DFT results

compound & space group & case & theory & remark & result & experimental value \\
\hline
KMgCuSe$_2$ & P2/c & at 6 GPa & HLE16 & - & mean electronic dielectric constant ε$_∞$ 4.231; zero-frequency electronic refractive index (directional average) 2.057 & - \\
Ba$_2$Hf$_3$S$_8$ & C2/m & - & r²SCAN & - & mean electronic dielectric constant ε$_∞$ 5.574; zero-frequency electronic refractive index (directional average) 2.361 & - \\
cadmium metavanadate (CdV$_2$O$_6$) & C2/m & on the lattice of ZnV2O6 & PBEsol+U+D3(BJ)-ATM & - & mean electronic dielectric constant ε$_∞$ 4.791; zero-frequency electronic refractive index (directional average) 2.189 & - \\
SrCaRuH$_6$ & F$\bar{4}$3m & - & r2SCAN+D3(BJ) & - & mean electronic dielectric constant ε$_∞$ 4.194; zero-frequency electronic refractive index (directional average) 2.048; birefringence (n$_e$ − n$_o$) 0.000 & - \\
SrInAlSe$_4$ & P4/nbm & - & PBEsol & - & mean electronic dielectric constant ε$_∞$ 6.582; zero-frequency electronic refractive index (directional average) 2.566; birefringence (n$_e$ − n$_o$) 0.345 & - \\
Li$_2$MgZnH$_6$ & R3 & - & r²SCAN & - & mean electronic dielectric constant ε$_∞$ 4.348; zero-frequency electronic refractive index (directional average) 2.085; birefringence (n$_e$ − n$_o$) 0.030 & - \\
KNa$_2$TlBr$_2$Cl$_2$ & P2/m & - & PBEsol & - & mean electronic dielectric constant ε$_∞$ 3.169; zero-frequency electronic refractive index (directional average) 1.780 & - \\
Y$_2$HfTiN$_2$O$_4$ & C2 & - & r²SCAN & - & mean electronic dielectric constant ε$_∞$ 6.010; zero-frequency electronic refractive index (directional average) 2.451 & - \\
Mg$_3$Se$_2$Te & Imm2 & - & HLE16 & - & mean electronic dielectric constant ε$_∞$ 3.921; zero-frequency electronic refractive index (directional average) 1.980 & - \\
ordered ZnS$_{0.2}$Se$_{0.8}$ & R3m & -1.2% biaxial strain in the (11-20) plane & PBEsol & doubtful & mean electronic dielectric constant ε$_∞$ 7.136; zero-frequency electronic refractive index (directional average) 2.671 & - \\
CaZn3O4 & Pm-3m & - & PBEsol & doubtful & mean electronic dielectric constant ε$_∞$ 5.703; zero-frequency electronic refractive index (directional average) 2.388 & - \\
Pb$_3$GeS$_4$ & Amm2 & on the lattice of Pb3SnS4 & PBEsol & doubtful & mean electronic dielectric constant ε$_∞$ 15.96; zero-frequency electronic refractive index (directional average) 3.995 & - \\
Na$_3$SrCa$_2$AsSb$_2$ & Amm2 & - & PBEsol & doubtful & mean electronic dielectric constant ε$_∞$ 9.626; zero-frequency electronic refractive index (directional average) 3.103 & - \\
Be$_2$Cd$_3$S$_3$Se$_2$ & R3m & - & PBEsol & doubtful & mean electronic dielectric constant ε$_∞$ 6.801; zero-frequency electronic refractive index (directional average) 2.608 & - \\
Cd$_2$Mg$_3$ZnTe$_6$ & P1 & - & PBEsol & - & mean electronic dielectric constant ε$_∞$ 7.015; zero-frequency electronic refractive index (directional average) 2.649 & - \\
LuO$_2$ & C2/m & - & r²SCAN & - & mean electronic dielectric constant ε$_∞$ 3.973; zero-frequency electronic refractive index (directional average) 1.993 & - \\
LiSrP & P4/nmm & - & PBEsol & doubtful & mean electronic dielectric constant ε$_∞$ 9.465; directionally averaged lattice thermal conductivity κ$_L$ at 300 K 4.063 W/m-K; lattice contribution to the thermal conductivity normal to the c axis at 300 K 4.407 W/m-K; c-axis lattice thermal conductivity at 300 K 3.377 W/m-K; average lattice thermal conductivity of the isotopically pure crystal at 300 K 4.136 W/m-K; zero-frequency electronic refractive index (directional average) 3.077 & - \\
ZnY2O4 & Fd-3m & - & r2SCAN+D3(BJ) & - & mean electronic dielectric constant ε$_∞$ 3.882; zero-frequency electronic refractive index (directional average) 1.970; birefringence (n$_e$ − n$_o$) 0.000 & - \\
Fr2Na3BrCl4 & Cm & - & PBEsol & - & mean electronic dielectric constant ε$_∞$ 2.700; zero-frequency electronic refractive index (directional average) 1.643 & - \\
MgSe & Cmc21 & - & r2SCAN+D3(BJ) & - & mean electronic dielectric constant ε$_∞$ 4.235; zero-frequency electronic refractive index (directional average) 2.058 & MgSe (phase not stated): refractive index 2.42 (at 589 nm); MgSe (rock-salt, Fm-3m): electronic permittivity 5.95 \\
lithium orthoniobate (Li$_3$NbO$_4$) & I$\bar{4}$2m & - & r2SCAN+D3(BJ) & - & mean electronic dielectric constant ε$_∞$ 3.050; zero-frequency electronic refractive index (directional average) 1.746; birefringence (n$_e$ − n$_o$) -0.012 & - \\
K$_2$TeS$_2$ & Cmc2$_1$ & - & PBEsol & doubtful & mean electronic dielectric constant ε$_∞$ 8.003; zero-frequency electronic refractive index (directional average) 2.829 & - \\
Rb$_2$TiBr$_2$Cl$_4$ & I4/mmm & - & LDA & - & mean electronic dielectric constant ε$_∞$ 3.698; zero-frequency electronic refractive index (directional average) 1.923; birefringence (n$_e$ − n$_o$) 0.092 & - \\
CuVO3 & Cm & - & PBEsol & doubtful & mean electronic dielectric constant ε$_∞$ 7.678; zero-frequency electronic refractive index (directional average) 2.771 & - \\